First-principles data

1. ordered Hf0.5Zr0.5O2 [Pc, monoclinic], complex of a H interstitial and a Ga substitutional on Hf, ordered alloy, ground-state structure in each charge state: DFT-HSE06 (remark: not checked against measurements) ΔE^f (q = 0, hydrostatic, ΔV/V0 = -1.5%) 18 meV, ΔE^f (q = 0, hydrostatic, ΔV/V0 = +1.5%) -29 meV, formation energy at -2% (001) biaxial strain relative to the unstrained crystal, q = 0 -56 meV, formation energy at +2% (001) biaxial strain relative to the unstrained crystal, q = 0 -47 meV, formation energy change ΔE_form of the defect in charge state 0 (uniaxial stress ∥ [100], -1% strain) 53 meV, formation energy change ΔE_form of the defect in charge state 0 (uniaxial stress ∥ [100], +1% strain) -65 meV
2. germanium, N-vacancy complex, most favourable atomic arrangement for each defect charge: DFT-HSE06 hydrostatic strain-induced shift in formation energy for charge state q = -2 at ΔV/V = -1.5%, with EF at the valence band maximum -249 meV, hydrostatic strain-induced shift in formation energy for charge state q = -2 at ΔV/V = +1.5%, with EF at the valence band maximum 222 meV, E_f(ε) − E_f(0) for charge state q = -2 with EF at the VBM, biaxial strain ε = -2% in the (001) plane, most favorable orientation -797 meV, E_f(ε) − E_f(0) for charge state q = -2 with EF at the VBM, biaxial strain ε = +2% in the (001) plane, most favorable orientation -87 meV, strain-induced shift in formation energy for the lowest-energy defect orientation, uniaxial stress along [110], -1% strain, q = -2, EF = E_VBM -358 meV, strain-induced shift in formation energy for the lowest-energy defect orientation, uniaxial stress along [110], +1% strain, q = -2, EF = E_VBM -61 meV
3. β-Ga2O3 [C2/m], Zn on Ga's site next to interstitial Li, in its lowest form at each charge: DFT-HSE06 (remark: the supercell may bias an open shell's anisotropy; not checked against measurements) hydrostatic strain-induced shift in formation energy for charge state q = +2 at ΔV/V = -1.5%, with EF at the valence band maximum 218 meV, hydrostatic strain-induced shift in formation energy for charge state q = +2 at ΔV/V = +1.5%, with EF at the valence band maximum -213 meV, change in defect formation energy at -2% biaxial strain in the (001) plane for charge state +2, with the Fermi level at the VBM 380 meV, change in defect formation energy at +2% biaxial strain in the (001) plane for charge state +2, with the Fermi level at the VBM -336 meV, change in defect formation energy at -1% strain under uniaxial stress along [100], charge state +2, Fermi level at the VBM 144 meV, change in defect formation energy at +1% strain under uniaxial stress along [100], charge state +2, Fermi level at the VBM -146 meV
4. monoclinic hafnium oxide [P21/c, monoclinic], complex of a Si substitutional on Hf and a La substitutional on Hf, most favourable atomic arrangement for each defect charge: DFT-HSE06 (remark: not checked against measurements) hydrostatic strain-induced shift in formation energy for charge state q = -1 at ΔV/V = -1.5%, with EF at the valence band maximum 238 meV, hydrostatic strain-induced shift in formation energy for charge state q = -1 at ΔV/V = +1.5%, with EF at the valence band maximum -234 meV, change in defect formation energy at -2% biaxial strain in the (001) plane for charge state -1, with the Fermi level at the VBM 295 meV, change in defect formation energy at +2% biaxial strain in the (001) plane for charge state -1, with the Fermi level at the VBM -399 meV, change in defect formation energy at -1% strain under uniaxial stress along [100], charge state -1, Fermi level at the VBM 159 meV, change in defect formation energy at +1% strain under uniaxial stress along [100], charge state -1, Fermi level at the VBM -169 meV
5. gallium phosphide, complex of a missing P atom and a Zn substitutional on Ga, most favourable atomic arrangement for each defect charge: DFT-HSE06 (remark: not checked against measurements) hydrostatic strain-induced shift in formation energy for charge state q = -1 at ΔV/V = -1.5%, with EF at the valence band maximum -111 meV, hydrostatic strain-induced shift in formation energy for charge state q = -1 at ΔV/V = +1.5%, with EF at the valence band maximum 90 meV, E_f(ε) − E_f(0) for charge state q = -1 with EF at the VBM, biaxial strain ε = -2% in the (001) plane, most favorable orientation -448 meV, E_f(ε) − E_f(0) for charge state q = -1 with EF at the VBM, biaxial strain ε = +2% in the (001) plane, most favorable orientation -104 meV, strain-induced shift in formation energy for the lowest-energy defect orientation, uniaxial stress along [110], -1% strain, q = -1, EF = E_VBM -194 meV, strain-induced shift in formation energy for the lowest-energy defect orientation, uniaxial stress along [110], +1% strain, q = -1, EF = E_VBM -36 meV
6. c-indium oxide, complex of a W substitutional on In and a C substitutional on O, most favourable atomic arrangement for each defect charge: DFT-HSE06 (remark: not checked against measurements) hydrostatic strain-induced shift in formation energy for charge state q = +3 at ΔV/V = -1.5%, with EF at the valence band maximum 68 meV, hydrostatic strain-induced shift in formation energy for charge state q = +3 at ΔV/V = +1.5%, with EF at the valence band maximum -71 meV, E_f(ε) − E_f(0) for charge state q = +3 with EF at the VBM, biaxial strain ε = -2% in the (001) plane, most favorable orientation 89 meV, E_f(ε) − E_f(0) for charge state q = +3 with EF at the VBM, biaxial strain ε = +2% in the (001) plane, most favorable orientation -117 meV, strain-induced shift in formation energy for the lowest-energy defect orientation, uniaxial stress along [110], -1% strain, q = +3, EF = E_VBM -15 meV, strain-induced shift in formation energy for the lowest-energy defect orientation, uniaxial stress along [110], +1% strain, q = +3, EF = E_VBM -49 meV
7. 4H-silicon carbide, complex of a vanadium substitutional on Si and a Be substitutional on Si, most favourable atomic arrangement for each defect charge: DFT-HSE06 (remark: not checked against measurements) ΔE^f (q = 0, hydrostatic, ΔV/V0 = -1.5%) 25 meV, ΔE^f (q = 0, hydrostatic, ΔV/V0 = +1.5%) -31 meV, formation energy at -2% (001) biaxial strain relative to the unstrained crystal, q = 0 49 meV, formation energy at +2% (001) biaxial strain relative to the unstrained crystal, q = 0 -183 meV, change in defect formation energy at -1% strain under uniaxial stress along [100] for charge state 0, most favorable orientation -1 meV, change in defect formation energy at +1% strain under uniaxial stress along [100] for charge state 0, most favorable orientation -40 meV
8. cubic boron nitride [F-43m, cubic], Mg substitutional on B, most favourable atomic arrangement for each defect charge: DFT-HSE06 (remark: not checked against measurements) ΔE^f (q = 0, hydrostatic, ΔV/V0 = -1.5%) 379 meV, ΔE^f (q = 0, hydrostatic, ΔV/V0 = +1.5%) -372 meV, ΔEf at -2% biaxial strain in the (001) plane, lowest-energy defect orientation, q = 0 744 meV, ΔEf at +2% biaxial strain in the (001) plane, lowest-energy defect orientation, q = 0 -810 meV, change in defect formation energy at -1% strain under uniaxial stress along [110] for charge state 0, most favorable orientation 170 meV, change in defect formation energy at +1% strain under uniaxial stress along [110] for charge state 0, most favorable orientation -217 meV